Simulation summary

[harmonic transition-state theory on RPBE//rev-vdW-DF2] Mo(110) surface reaction step MoO2I2(s) + AlH2(s) → AlH2I(s) + MoO2I(s), with (s) denoting an adsorbed surface species (remark: a bond is so stretched that an adsorbate may be little more than its pieces; no saddle, and the path may rise further): log10 of the site-normalized backward rate constant in s⁻¹ at unit coverages, 300 °C = 0.4
[harmonic transition-state theory on optB88-vdW//rev-vdW-DF2] the reaction RuH(PF2)(PF3)* → RuH(PF3)* + PF2* on Ru(0001) (remark: the same calculation in rev-vdW-DF2 missed its lab check on barriers; a bond is so stretched that an adsorbate may be little more than its pieces; a ligand is bound by another atom than usual; the barrier may be too low, as DFT didn't follow the whole path; an earlier saddle may be higher): log10 of the site-normalized backward rate constant in s⁻¹ at unit coverages, 300 °C = 6.2